DFT results

| formula | symmetry | system | expt. | theory | remark | result |
|---|---|---|---|---|---|---|
| POCl3 | No. 31 | at 1.5 gigapascals | - | GW (G0W0@HSE06) | - | E_onset (α = 10 μm⁻¹) 8.920 eV; optical reflectivity at a wavelength of 589 nm 5.121 %; refractive index n (λ = 589 nm) 1.585; extinction coefficient k at 589 nm 0.000; refractive index n (λ = 193 nm) 1.705; extinction coefficient k at 193 nm 0.000 |
| Na2BeGeP2 | P3m1 | on the lattice of Na2BeGeAs2 | - | PBEsol | - | E_onset (α = 10 μm⁻¹) 1.676 eV; optical reflectivity at a wavelength of 589 nm 40.59 %; refractive index n (λ = 589 nm) 4.183; extinction coefficient k at 589 nm 1.139; refractive index n (λ = 193 nm) 1.233; extinction coefficient k at 193 nm 2.376 |
| 4H-tin(IV) sulfide | No. 186 | at 2 gigapascals | SnS2 (P-3m1) at ambient pressure: refractive index = 2.85 (in the basal plane) | rev-vdW-DF2 | - | E_onset (α = 10 μm⁻¹) 1.986 eV; optical reflectivity at a wavelength of 589 nm 35.76 %; refractive index n (λ = 589 nm) 3.855; extinction coefficient k at 589 nm 0.658; refractive index n (λ = 193 nm) 1.962; extinction coefficient k at 193 nm 2.718 |
| AuS2TaO7 | No. 63 | - | - | evGW@r2SCAN | - | E_onset (α = 10 μm⁻¹) 5.817 eV; optical reflectivity at a wavelength of 589 nm 9.967 %; refractive index n (λ = 589 nm) 1.923; extinction coefficient k at 589 nm 0.000; refractive index n (λ = 193 nm) 2.514; extinction coefficient k at 193 nm 0.286 |
| TlSbF8 | No. 38 | - | - | DSH | - | E_onset (α = 10 μm⁻¹) 7.180 eV; optical reflectivity at a wavelength of 589 nm 3.530 %; refractive index n (λ = 589 nm) 1.463; extinction coefficient k at 589 nm 0.000; refractive index n (λ = 193 nm) 1.640; extinction coefficient k at 193 nm 0.031 |
| lead metastannate (PbSnO3) | No. 167 | - | - | HSE06 | - | E_onset (α = 10 μm⁻¹) 4.533 eV; optical reflectivity at a wavelength of 589 nm 15.51 %; refractive index n (λ = 589 nm) 2.299; extinction coefficient k at 589 nm 0.000; refractive index n (λ = 193 nm) 2.944; extinction coefficient k at 193 nm 1.430 |
| SbGaO2Se | No. 99 | - | - | HSE06 | - | E_onset (α = 10 μm⁻¹) 2.968 eV; optical reflectivity at a wavelength of 589 nm 24.25 %; refractive index n (λ = 589 nm) 2.941; extinction coefficient k at 589 nm 0.000; refractive index n (λ = 193 nm) 2.038; extinction coefficient k at 193 nm 1.970 |
| As2SSe2 | No. 12 | at 0.5 gigapascals | - | rMS-RPBEl | doubtful | E_onset (α = 10 μm⁻¹) 1.197 eV |
| SnPtSSe3 | Cm | - | - | rev-vdW-DF2 | - | E_onset (α = 10 μm⁻¹) 1.143 eV; optical reflectivity at a wavelength of 589 nm 46.21 %; refractive index n (λ = 589 nm) 4.284; extinction coefficient k at 589 nm 1.983; refractive index n (λ = 193 nm) 1.779; extinction coefficient k at 193 nm 2.244 |
| PoBiBr | No. 156 | ε_[11-20] = +3%, uniaxial | - | MS1 | - | E_onset (α = 10 μm⁻¹) 1.639 eV; optical reflectivity at a wavelength of 589 nm 44.84 %; refractive index n (λ = 589 nm) 4.678; extinction coefficient k at 589 nm 1.296; refractive index n (λ = 193 nm) 0.690; extinction coefficient k at 193 nm 1.188 |
| GeAsS3 | C2/m | on the lattice of SiAsS3 | GeAsS3 (amorphous): refractive index = 2.393 (film, at 632.8 nm, before light exposure) | GW (G0W0@PBE) | - | E_onset (α = 10 μm⁻¹) 2.722 eV; optical reflectivity at a wavelength of 589 nm 30.04 %; refractive index n (λ = 589 nm) 3.425; refractive index n (λ = 193 nm) 1.947; extinction coefficient k at 193 nm 2.056 |
| Pb3MoO6 | C2/m | -3% biaxial strain in the (001) plane, other dimensions held | - | r2SCAN | - | E_onset (α = 10 μm⁻¹) 2.128 eV; optical reflectivity at a wavelength of 589 nm 31.31 %; refractive index n (λ = 589 nm) 3.477; extinction coefficient k at 589 nm 0.452; refractive index n (λ = 193 nm) 2.022; extinction coefficient k at 193 nm 1.363 |
| CdPbSn4Se6 | No. 12 | - | - | TPSS | - | E_onset (α = 10 μm⁻¹) 1.071 eV; optical reflectivity at a wavelength of 589 nm 57.24 %; refractive index n (λ = 589 nm) 5.041; extinction coefficient k at 589 nm 3.265; refractive index n (λ = 193 nm) 1.259; extinction coefficient k at 193 nm 1.543 |
| Ag2PbGeO4 | No. 23 | - | - | mBEEF | - | E_onset (α = 10 μm⁻¹) 2.631 eV; optical reflectivity at a wavelength of 589 nm 20.71 %; refractive index n (λ = 589 nm) 2.647; extinction coefficient k at 589 nm 0.231; refractive index n (λ = 193 nm) 1.571; extinction coefficient k at 193 nm 0.987 |
| HfO3 | No. 63 | -0.5% (010) biaxial strain | - | r2SCAN+D3(BJ) | - | E_onset (α = 10 μm⁻¹) 6.339 eV; optical reflectivity at a wavelength of 589 nm 11.38 %; refractive index n (λ = 589 nm) 2.018; extinction coefficient k at 589 nm 0.000; refractive index n (λ = 193 nm) 2.638; extinction coefficient k at 193 nm 0.187 |
| SnMg2SiAs4 | No. 82 | - | - | WC | - | E_onset (α = 10 μm⁻¹) 1.807 eV; optical reflectivity at a wavelength of 589 nm 43.29 %; refractive index n (λ = 589 nm) 4.330; extinction coefficient k at 589 nm 1.460; refractive index n (λ = 193 nm) 1.218; extinction coefficient k at 193 nm 2.433 |
| Yb4Sb2O | No. 139 | lattice fixed to that of Yb4As2O | - | r2SCAN | - | E_onset (α = 10 μm⁻¹) 1.832 eV; optical reflectivity at a wavelength of 589 nm 32.76 %; refractive index n (λ = 589 nm) 3.470; extinction coefficient k at 589 nm 0.813; refractive index n (λ = 193 nm) 1.839; extinction coefficient k at 193 nm 1.757 |
| Al2Mg3P4 | No. 15 | - | - | r2SCAN | - | E_onset (α = 10 μm⁻¹) 3.165 eV; optical reflectivity at a wavelength of 589 nm 27.73 %; refractive index n (λ = 589 nm) 3.224; extinction coefficient k at 589 nm 0.001; refractive index n (λ = 193 nm) 1.627; extinction coefficient k at 193 nm 2.829 |
| 2H-tungsten(IV) selenide | - | +2.25% shear, axes [1-100] and [11-20] | unstrained WSe2 (P63/mmc): refractive index = 4.5 | HSE06 | - | E_onset (α = 10 μm⁻¹) 2.188 eV; optical reflectivity at a wavelength of 589 nm 38.24 %; refractive index n (λ = 589 nm) 4.225; extinction coefficient k at 589 nm 0.257; refractive index n (λ = 193 nm) 2.451; extinction coefficient k at 193 nm 2.705 |
| Ge2SeS3 | No. 26 | - | - | LAK | doubtful: so small a gap may close between the k-points | E_onset (α = 10 μm⁻¹) 1.703 eV; optical reflectivity at a wavelength of 589 nm 37.76 %; refractive index n (λ = 589 nm) 3.886; extinction coefficient k at 589 nm 1.050; refractive index n (λ = 193 nm) 1.558; extinction coefficient k at 193 nm 2.146 |
| Ti3Si4C7 | No. 160 | at 4.5 gigapascals | - | PBEsol | - | E_onset (α = 10 μm⁻¹) 1.241 eV; optical reflectivity at a wavelength of 589 nm 36.72 %; refractive index n (λ = 589 nm) 3.858; extinction coefficient k at 589 nm 0.886; refractive index n (λ = 193 nm) 2.455; extinction coefficient k at 193 nm 1.943 |
| SnAsS3 | No. 12 | - | - | r2SCAN+rVV10 | - | E_onset (α = 10 μm⁻¹) 2.054 eV; optical reflectivity at a wavelength of 589 nm 37.98 %; refractive index n (λ = 589 nm) 4.129; extinction coefficient k at 193 nm 1.777 |
| ScBiAg2Se4 | No. 38 | - | - | r2SCAN | - | E_onset (α = 10 μm⁻¹) 1.984 eV; optical reflectivity at a wavelength of 589 nm 34.59 %; refractive index n (λ = 589 nm) 3.725; extinction coefficient k at 589 nm 0.672; refractive index n (λ = 193 nm) 1.512; extinction coefficient k at 193 nm 1.588 |
| gallium(II) bromide (GaBr2) | No. 12 | - | - | GW (G0W0@r2SCAN) | - | E_onset (α = 10 μm⁻¹) 4.933 eV; optical reflectivity at a wavelength of 589 nm 10.24 %; refractive index n (λ = 589 nm) 1.941; extinction coefficient k at 589 nm 0.000; refractive index n (λ = 193 nm) 2.145; extinction coefficient k at 193 nm 0.526 |